[vdW-DF2] In4Se5S3 (Cm, #8), Cm-ordered, unlike-pair fraction 52% (remark: doubtful: it includes the strain energy of another functional's geometry): E − E(Cm order, 44% unlike pairs) = -3.081 meV atom⁻¹
[DFT (PBEsol)] B2SbAs (P3m1, #156): E − E(Cm order, 44% unlike pairs) = 9.654 meV atom⁻¹
[MACE-MPA-0 (machine-learned potential)] Ga2AlN3 (Cm, #8), Cm-ordered, unlike-pair fraction 39%: E − E(Cm order, 44% unlike pairs) = -0.957 meV atom⁻¹